First-principles data

* distorted 1T-NbTe2 (010), 3.6-Å-thick slab: DFT (PBE) workfunction 4.91 eV
* AuLuGe (11-20) [P6_3mc, No. 186], 6.7-Å-thick slab: r2SCAN meta-GGA workfunction 4.40 eV